Calculated properties

* clean (110) surface of RuAl, F atom (bonded to Ti) of intact adsorbed TiF4, coverage 1.00 × 10¹⁴ cm⁻²: PBEsol ΔSCF on r2SCAN+rVV10 geometries (remark: its lab check passed, but had no case like this) core-level F 1s binding energy (from the Fermi level, calibrated to one measured line) 683.99 eV
* bare α-Al2O3(0001), F atom (in CF; bonded to C) of reacted CF2 (split into CF (on Al and O) and F (on Al)), coverage 0.73 per nm²: PBEsol ΔSCF on r2SCAN+rVV10 geometries (remark: its lab check passed, but had no case like this; other products may be lower) core-level F 1s binding energy (from the vacuum level of the adsorbate-free surface, calibrated to one measured line) 692.63 eV
* 0.5 ML O(3-fold hollow)/Mo(110)-(2×1), F atom (bonded to C; one of 3 alike) of intact adsorbed hexafluorobutadiene, coverage 0.89 × 10¹⁴ cm⁻²: RPBE ΔSCF on r2SCAN+rVV10 geometries (remark: its lab check passed, but had no case like this; a bond of the surface opens) core-level F 1s binding energy (from the Fermi level, calibrated to one measured line) 685.93 eV
* (0001)-oriented β-Si<sub>3</sub>N<sub>4</sub> with surface concentrations of 6.0 × 10¹⁴ NH<sub>2</sub>/cm² and 6.0 × 10¹⁴ NH/cm², F atom (in F5Mo; bonded to Mo; 2.1 Å above the adsorbate-free surface's top heavy atom; one of 4 alike) of reacted MoF6 (split into F5H2MoN (with NH2 from the slab, with no bond to the surface) and F (on Si)), coverage 0.67 × 10¹⁴ cm⁻²: HSE06 ΔSCF on r2SCAN+rVV10 geometries (remark: its lab check passed, but had no case like this; other products may be lower; less sure, as electrons probably drifted into a level that the hole pulls down) core-level F 1s binding energy (from the vacuum level of the adsorbate-free surface, calibrated to one measured line) 689.05 eV
* hydroxylated monoclinic HfO2(-111), with 2.3 terminal OH and 2.3 bridging OH per nm², F atom (bonded to C; one of 3 alike) of intact adsorbed CF3COOH, coverage 0.76 per nm²: PBEsol ΔSCF on r2SCAN+rVV10 geometries (remark: its lab check passed, but had no case like this; at best metastable, as a reacted form is lower; a bond of the surface opens) core-level F 1s binding energy (from the vacuum level of the adsorbate-free surface, calibrated to one measured line) 692.65 eV
* AlN(0001) with NH<sub>3</sub> adsorbed on a quarter of the first-layer Al atoms and NH<sub>2</sub> on all the others, F atom (no bond to the surface; accepting 3 H bonds from N) of reacted hexafluorobutadiene (split into C4HF5 (with H from the slab, on N) and F (with no bond to the surface)), coverage 1.00 × 10¹⁴ cm⁻²: PBEsol ΔSCF on r2SCAN+rVV10 geometries (remark: its lab check passed, but had no case like this; the slab has an unscreened polarization field; the slab's own field lowers the top's lines by roughly 0.55 eV against the substrate's; other products may be lower) core-level F 1s binding energy (from the vacuum level of the adsorbate-free surface, calibrated to one measured line) 686.48 eV
* (2×2)-O_fcc/Ir(111) at θ_O = 0.25, F atom (in CF; bonded to C) of reacted CF2 (split into CF (on Ir and O) and F (on Ir)), coverage 0.98 × 10¹⁴ cm⁻²: r2SCAN ΔSCF on r2SCAN+rVV10 geometries (remark: its lab check passed, but had no case like this; other products may be lower) core-level F 1s binding energy (from the Fermi level, calibrated to one measured line) 685.99 eV
* Si(100)-(2×1) with every dimer capped by one OH and one H, the OH groups aligned on one side of the row, F atom (in CHF2; bonded to C; one of 2 alike) of reacted CF2 (turned into CHF2 (with H from the slab, on O)), coverage 0.85 × 10¹⁴ cm⁻²: PBEsol ΔSCF on r2SCAN+rVV10 geometries (remark: other products may be lower) core-level F 1s binding energy (from the vacuum level of the adsorbate-free surface, calibrated to one measured line) 691.35 eV